Computed values

PBEsol gives ZnV2O4 (I41/amd) a formation energy per atom of -2.1 eV/atom.